Within RPBE//rev-vdW-DF2, the reaction SiClCH3* → CH3* + SiCl* on Co/Si-terminated CoSi2(110) is found to have an activation barrier from the adsorbed reactant of 0.94 eV.

the aqueous cleavage of the Si-N bond of Si(NH2)2(OH)-NHSiH3 (a cluster model of silicon nitride) by F⁻ (4 further explicit waters, etchant at 1 mol/L, associative path) was studied in LC-ωPBE-D3(BJ)/SMD//B3LYP-D4 (remark: this method missed its lab check; ωB97M-V's Si-N barriers are far below those from measured etch rates), where its Gibbs energy barrier at 25 °C (largest rise from the reactants or any minimum reached first) equals 64.2 kJ/mol and its log10 of the Eyring rate per bond in s⁻¹ (25 °C, 1 mol/L of etchant) equals 1.5.